Simulation summary

formula	case	theory	remark	result
reaction Ru(CH3C(CH2)C(CH2)CH2)* → Ru* + CH3C(CH2)C(CH2)CH2* on Ru/Si-terminated CsCl-type RuSi(110)	-	optB88-vdW//rev-vdW-DF2	this method puts whole depositions too far uphill	reaction energy for separately adsorbed reactants and products 1.28 eV
bare Mo(110)	reaction SiPh(OMe)3 → SiPh(OMe)2* + OMe* (SiPh(OMe)3 = trimethoxy(phenyl)silane), 1.12 nm² cell	optB88-vdW//r2SCAN+rVV10	not checked against measurements	reaction energy from the separated reactants to the adsorbed products, with the surface annealed -4.33 eV
reaction MoO2Br2* + Si* → MoO2Br* + SiBr* on Si-terminated tetragonal MoSi2(112) precovered with 12.1 O per nm²	1.24 nm² cell	RPBE//rev-vdW-DF2	this method puts whole depositions too far uphill; the surface itself rearranges; the layer rearranges into a higher form than its reference, and a lower one may exist; it may split as it lands; the layer has a lower arrangement that the search missed; may include a further rebuilding of the surface	reaction energy for separately adsorbed reactants and products 0.73 eV
the reaction Ru(tmm)* → Ru* + tmm* on Ru(0001)	tmm: trimethylenemethane	r2SCAN+rVV10//rev-vdW-DF2	this method puts whole depositions too far uphill	reaction energy for separately adsorbed reactants and products -0.25 eV
dissociation of BOC(CH₃)(CHC(CH₃)(O))* into acac* and B* on Rh(111)	acac: acetylacetonate	optB88-vdW//rev-vdW-DF2	not checked against measurements	reaction energy for separately adsorbed reactants and products 1.00 eV
surface reaction TaI₅* + AlI₂* ⟶ TaI₄* + AlI₃* on the Al-terminated Al₃Ta(110) slab	-	rev-vdW-DF2	this method puts whole depositions too far uphill	reaction energy for separately adsorbed reactants and products -1.62 eV
α-quartz SiO₂(0001) surface with 9.7 geminal OH groups per nm²	etch step (*O)SiF3 + HCl(g) + H2O(g) → *OH + H2O(g) + SiClF3(g) (HCl breaking the last Si-O back bond, with H2O as the proton's relay; once the site has reacted with 1 HF), 1.44 nm² cell	r2SCAN+rVV10	not checked against measurements	overall reaction energy (isolated reactants to isolated products) 0.76 eV; reaction energy E_rxn (separated reactants to separated products, best of the sites sampled) 0.35 eV; ΔE (separated reactants → adsorbed products) -0.65 eV
Si(001)-(2×1) with no spectator adsorbates around the reaction site	reaction SiH2CH3* → SiH2* + CH3* (decomposition of an adsorbed fragment; the group's CH3 moves to a surface Si atom that is bonded to its site, and its Si atom bonds to a surface Si atom that is bonded to its site) at neighbouring atoms of two dimers in one row (Si-SiH2CH3 and Si-H), 2.36 nm² cell	rev-vdW-DF2//r2SCAN+rVV10	not checked against measurements; a bare dimer is flat rather than buckled in some state	reaction energy ΔE -0.12 eV; reaction energy for forming the product at the most favorable site found -0.69 eV
bare W(110)	reaction [S]* + Si2Cl6 → Cl* + [S]Si(SiCl3)Cl2* at a full inhibitor layer of butanethiol (bound by BuSH → C4H9* + S* + ½ H2; 2.7 per nm²), 1.48 nm² cell	rev-vdW-DF2//r2SCAN+rVV10	not checked against measurements	reaction energy before product desorption, relative to the separated reactants -0.08 eV
WO₂F(ads) → WO₂(ads) + F(ads) on Si-terminated tetragonal WSi₂(112)	-	rev-vdW-DF2	this method puts whole depositions too far uphill; the surface itself rearranges	reaction energy for separately adsorbed reactants and products -0.51 eV
CH₂NH(a) → CH₂(a) + NH(a), NiAl(110), Al/Ni termination	-	r2SCAN+rVV10//rev-vdW-DF2	not checked against measurements	reaction energy for separately adsorbed reactants and products -0.19 eV
amorphous Al₂O₃ with 7.2×10¹⁴ OH/cm²	reaction O-[C4H12NSi]* + Mo(NMe2)4 → O-Mo(NMe2)3* + [C4H12NSi]NMe2 (Mo(NMe2)4 = tetrakis(dimethylamido)molybdenum) at a full inhibitor layer of bis(dimethylamino)dimethylsilane (bound by SiMe2(NMe2)2 + H* → SiC4H12N* + C2H7N; 1.8 per nm²), 1.11 nm² cell	r2SCAN+rVV10	not checked against measurements; its electronic state is in doubt; one patch of a glass that a learned potential made; the slab has a lower form	reaction energy before product desorption, relative to the separated reactants 1.33 eV